DFT results

Mg<sub>5</sub>S<sub>2</sub>Se<sub>2</sub>Te (R3m); r2SCAN+D3(BJ); hole eff. mass (directional harmonic avg.): 0.505 mₑ
CsLiCdSe<sub>2</sub> (I-4m2); GGA-PBEsol; hole eff. mass (directional harmonic avg.): 0.504 mₑ; G<sub>VRH</sub>: 15.12 GPa; Young's modulus E in the Hill approximation: 37.63 GPa; C<sub>11</sub>: 55.25 GPa; C<sub>12</sub>: 10.24 GPa